Task: estimate the DFT-LDA result for Br$_{10}$Cl$_2$Cs$_3$Ir$_2$Rb in Pmm2, no. 25 (remark: doubtful: the smearing may have much effect on the result).
Answer: net magnetization 0.03 Bohr magnetons per atom

Task: estimate the HSE06 hybrid DFT result for the F$_3$InMn(100) surface in C2/m, no. 12 (21.6 Å thick layer) (remark: not the ground state).
Answer: net magnetization 1.00 Bohr magnetons per atom

Task: estimate the DFT (PBEsol) result for the H$_6$MnNaRb$_2$(11-20) surface in P-3m1, no. 164 (11.9 Å thick layer).
Answer: net magnetization 0.20 Bohr magnetons per atom

Q: What does optB86b-vdW+SOC give for a (111)-oriented surface of Fe (iron) in Fm-3m, no. 225 (5.9 Å thick layer) (remark: doubtful)?
A: The net magnetization is 0.72 Bohr magnetons per atom.

Task: estimate the r2SCAN meta-GGA result for the (110) surface of VNbO4 in C2/m (3.7 Å film).
Answer: net magnetization 0.33 Bohr magnetons per atom

Task: estimate the DFT-LDA result for the Heusler Fe$_2$GeMn(110) surface (7.9 Å thick layer) (remark: doubtful).
Answer: net magnetization 0.48 Bohr magnetons per atom

Task: estimate the DFT (PBEsol) result for F$_5$KMnRb in Pmmm, no. 47.
Answer: net magnetization 0.50 Bohr magnetons per atom

Q: What does DFT (PBEsol) give for BFe$_2$Mn in I-4, no. 82?
A: The net magnetization is 0.12 Bohr magnetons per atom.

Task: estimate the HSE06 hybrid DFT result for F$_6$NiPb in R-3, no. 148.
Answer: net magnetization 0.25 Bohr magnetons per atom

Q: What does HSE06 hybrid DFT give for the B$_4$Mn$_3$(100) surface in Immm, no. 71 (4.4 Å thick layer)?
A: The net magnetization is 1.48 Bohr magnetons per atom.

Q: What does DFT (PBEsol) give for the Al$_2$Co$_3$W(110) surface in P4/mmm, no. 123 (3.9 Å thick layer)?
A: The net magnetization is 0.23 Bohr magnetons per atom.

Q: What does DFT-LDA give for UHg2 in P6/mmm?
A: The net magnetization is 1.02 Bohr magnetons per atom.